Simulation summary

| Crystal | Case | Functional | Remark | Result |
|---|---|---|---|---|
| Ge(100)-(2×1), with one H on each dimer atom, after adsorbing 4.7 HCl per nm² | 1.28 nm² cell | r²SCAN+rVV10 | a rebuilt layer, which a real surface needn't reach | ⟨q$_{Bader}$⟩, added Cl, CN_Ge = 1 -0.56 e; average Cl–Ge bond length of added Cl bonded to 1 Ge 2.177 angstrom |
| a rearranged form of bare C54-TiSi2(001), after adsorbing 15.3 F per nm² | 1.57 nm² cell | r²SCAN+rVV10 | a rebuilt layer, which a real surface needn't reach | mean Bader atomic charge of added F coordinated to 1 Si and 1 Ti -0.86 e; mean length of the F–Si bonds of added F bonded to 1 Si and 1 Ti 1.629 angstrom; avg. F–Ti bond length, added F coordinated by 1 Si and 1 Ti atoms 2.243 angstrom |